Calculated properties

compound; symmetry; case; functional; CBM depth below vacuum [eV]
FrZnI3(010) surface; Cmc21; t_film = 7.4 Å; PBEsol; 2.65
Hf3TiS4Se4; -; Cl substitutional on S (Cl_{S}) (site 4 of 4) in a sheet, 1 in every 12 substituted; HSE06; 5.00
ordered Cd0.5Zn0.5O(010) surface; Pna21; t_film = 13.7 Å; r2SCAN+D3(BJ)-ATM; 5.09
InAlTe3(010) surface; Cc; t_film = 19.3 Å; r2SCAN; 4.17
silver tantalate(100) surface; P4/mbm; t_film = 11.0 Å; r2SCAN; 3.69
potassium dichloroiodate(I); C2/c; (001) slab, t_film = 13.0 Å; HSE06; 3.51
K2HOBr(100) surface; P21/m; t_film = 12.6 Å; SG4; 0.93
Mg2CdZnTe4(11-20) surface; R3m; t_film = 4.5 Å; HISS; 2.88